YAG (Al₅Y₃O₁₂) (Ia-3d, no. 230), substitutional N on the O site, at the chemical-potential limit giving the lowest formation energy, Δμ(N) = -1.03 eV, Δμ(O) = -4.18 eV (elemental references) by r²SCAN with HSE06 band edges (remark: not checked against measurements) -> formation energy with Fermi level at valence band top (charge +3) -1.39 eV, formation energy with Fermi level at valence band top (charge +2) -0.56 eV, formation energy with Fermi level at valence band top (charge +1) 0.86 eV, formation energy with Fermi level at valence band top (charge 0) 2.53 eV, formation energy with Fermi level at valence band top (charge -1) 5.38 eV, formation energy with Fermi level in mid gap 2.25 eV